1. InGaZnO4 (amorphous, low density, 4.75 g/cm³), O atom (bonded to 2 Ga and 1 Zn; 2.89 Å from the defect) at an O vacancy holding two H (charge 0; as two H on metals; the missing O was bonded to 1 In, 1 Ga and 1 Zn; nearest metals Ga at 2.0 Å, Zn at 2.2 Å, In at 2.2 Å, Ga at 3.0 Å and Zn at 3.7 Å): LAK on r2SCAN geometries (remark: such values missed their lab check; a learned potential made the glass) ¹⁷O quadrupole coupling constant (C_Q) 4.50 MHz